Simulation summary

At the GGA-PBEsol level, a two-dimensional crystal of ordered GeS0.5Se0.5 (strained -1% along both in-plane axes) (remark: doubtful) shows a first-shell Ge bond distance (max.) of 2.921 Å. According to GGA-PBEsol, tetragonal CsCdSb in #129 (remark: without LO-TO splitting) has a highest Γ-point phonon frequency of 138 cm⁻¹. At the GGA-PBEsol level, sillimanite (Al2SiO5) (ε_[001] = -1%, uniaxial) shows a CBM effective mass of 0.42 m_e. According to GGA-PBEsol, Hf2Nb2Mo2C5 in Cm (+1.6% biaxial strain in the (001) plane) has a DOS within ~0.4 eV of EF of 0.356 states/eV per atom, an energy difference ΔE with respect to the unstrained lattice of 8.932 meV/atom and a mean in-plane stress (negative in compression) of 7.353 GPa. At the GGA-PBE level, monoclinic CdSnW2O8 in #3 shows a density of 7.248 g/cm^3, an average nearest-neighbour interatomic distance of 1.932 Å, a length of lattice vector a of 5.159 Å, a b of 6.183 Å, a unit cell dimension c of 5.220 Å and a conventional unit cell angle β of 90.64 °. According to PET-OMAD-S (machine-learned potential), trigonal Pb3SeTe2 in #164 (remark: without LO-TO splitting) has a highest Γ-point phonon frequency of 116 cm⁻¹. According to GGA-PBEsol, MgZnO2 in P-3m1 (+1.2% uniaxial strain along [11-20]) has a volume per atom of 10 Å³ per atom. According to GGA-PBEsol, MnFe2 in P-3m1 (-3% biaxial strain in the (0001) plane) has a strain perpendicular to the (0001) plane of 2.013 %.